- C8H24Cu5N34 (space group P-1): hybrid DFT (HSE06) computed band gap of the monolayer 2.48 eV
- 2H-tungsten(IV) sulfide, Re substituting for W paired with an interstitial H atom: DFT (r2SCAN) transition level ε(2+/0) measured from the VBM 0.08 eV
- CaO4V2 (001) (space group C2221), CaO-terminated, with O beneath, from the bulk band edges: hybrid DFT (HSE06) ionisation energy 3.58 eV
- Ba3O6Y2 (space group I4/mmm), Y-on-Ba antisite defect, site 2a at 0 0 0: r2SCAN with HSE06 band edges (remark: further charges may be stable) no. of unpaired electrons for defect charge +1 0.00, no. of unpaired electrons for defect charge 0 1
- rock-salt CdS (space group Fm-3m), In on Cd's site: r2SCAN with HSE06 band edges (remark: Its formation energy is below zero at every Fermi level, so either the crystal takes up this defect in bulk, or a competing phase that would limit it isn't listed) transition level ε(+/0) measured from the VBM 1.23 eV, transition level ε(+/0) measured down from the CBM 0.00 eV; vs measured: CdS (P63mc): defect level below the conduction band 0.03 eV (for In, donor), defect level below the conduction band 33.8 meV (for In, donor, Cd site)
- gallium mononitride, Be substituting for Ga paired with a Ga vacancy: hybrid DFT (HSE06) (remark: Be_Ga–v_Ga(0) can rearrange into a lower defect; Be_Ga–v_Ga can rearrange into a lower defect) binding energy (positive if bound) for neutral pair from neutral constituents 0.92 eV
- CsOH·2H2O (space group Pca21), (110) surface, ending in 2 H (out of OH2) over OH3 (out of O2H4), half a plane of H, OH (out of O2H4), O (out of OH2) and OH, from the bulk band edges: hybrid DFT (HSE06) ionisation energy 6.51 eV
- Sc2Fe3Si (space group P63/mmc), (10-12) surface, ending in Sc over 2 Fe, Sc and Fe: DFT (r2SCAN) azimuthally averaged tensile surface stress 1.5 N/m
- O5Sr2Ti2 (101) (space group P4/mmm), terminated by a half-occupied layer of Sr, with TiO beneath: DFT (r2SCAN) outward relaxation of surface Sr atoms relative to the slab center -0.29 Å
- GdB2 (space group P6/mmm), (0001) surface, ending in half a plane of Gd over 2 B: DFT (r2SCAN) outward relaxation of surface Gd atoms relative to the slab center -0.22 Å
- indium titanate (space group Pnma), Cl substituting for O, site 4c at 0.37 0.25 0.15, in the growth that favours it most: r2SCAN with HSE06 band edges energy of formation for net charge +1 with the electron chemical potential at the VBM -1.53 eV, energy of formation for net charge 0 with the electron chemical potential at the VBM 2.15 eV
- BO3SbSr3 (space group P63/mmc), Be substituting for B: r2SCAN with HSE06 band edges (remark: further charges may be stable) emission linewidth at room temperature for electron capture by the 0 charge state 0.35 eV
- monoclinic hafnium(IV) oxide, Si substituting for Hf paired with Ti substituting for Hf: hybrid DFT (HSE06) (remark: the host may rearrange around Si_Hf–Ti_Hf(+2)) defect magnetic moment μ in the q = +2 state 2 μ_B
- InLaPt4 (110) (space group F-43m), terminated by 2 Pt, with LaPt2In beneath: DFT (r2SCAN) work function 4.28 eV
- Ca3O7Zr2 (110) (space group Cmcm), Ca-terminated, with ZrO4 beneath, from the bulk band edges: DFT (r2SCAN) ionisation energy 4.62 eV
- CrB-type YSi (space group Cmcm), (110) surface, ending in Y over Si: DFT (r2SCAN) work function 2.45 eV
- InP3Rb6S14 (space group C2/c), Cl substituting for S, site 8f at 0.07 0.05 0.35, in the growth that favours it most: r2SCAN+rVV10 with HSE06 band edges formation energy with the Fermi level at midgap 1.47 eV
- CaF2 (space group Fm-3m), vacancy of Ca next to interstitial F: DFT (r2SCAN) (remark: the host may rearrange around v_Ca(0)) binding energy (positive if bound) for (V_Ca–F_i)⁰ from V_Ca⁰ + F_i⁰ 0.93 eV
- melilite-type dicalcium magnesium disilicate (100), O-terminated, with Ca beneath: DFT (r2SCAN) surface energy per unit area 1.42 J m-2
- Ba2TiNbO6 (space group Fm-3m), (100) surface, ending in Ba2O2 over TiNbO4 and, on the other side, ending in TiNbO4 over Ba2O2: DFT (r2SCAN) average surface energy of the two slab faces 1.21 J m-2, tensile surface stress averaged over both faces and all in-plane directions 2.4 N/m
- ordered Ta0.5Nb0.5Mn (102) (space group P4/mmm), TaNbMn2-terminated, with TaNbMn2 beneath: DFT (r2SCAN) outward relaxation of surface Mn atoms relative to the slab center -0.17 Å, outward relaxation of surface Ta atoms relative to the slab center -0.03 Å, outward relaxation of surface Nb atoms relative to the slab center 0.02 Å
- B10H4K4O19 (space group C2/c), interstitial O: r2SCAN with HSE06 band edges 0–0 transition energy for electron capture starting from charge state -1 3.56 eV, lattice relaxation energy for electron capture by the -1 charge state 1.34 eV, average phonon energy for electron capture in charge state -1 109 meV, HR factor S, lower limit (e⁻ capture, charge state -1) 12.3, classical energy barrier to non-radiative electron capture by the defect in charge state -1 0.93 eV, PL band maximum ħω_max for radiative capture of a CBM electron in charge state -1 2.23 eV
- La2O5Pd2 (space group P42/m), O vacancy, site 2e at 0 0 0.25, in the growth that favours it most: r2SCAN with HSE06 band edges (remark: further charges may be stable) energy of formation for net charge +2 with the electron chemical potential at the VBM -0.52 eV
- Sn2O3 (space group R-3), O vacancy: r2SCAN+rVV10 with HSE06 band edges transition level ε(2+/+) measured from the VBM 0.33 eV, transition level ε(2+/+) measured down from the CBM 2.89 eV, transition level ε(+/0) measured from the VBM 0.41 eV, transition level ε(+/0) measured down from the CBM 2.80 eV, transition level ε(0/-) measured from the VBM 2.22 eV, transition level ε(0/-) measured down from the CBM 0.99 eV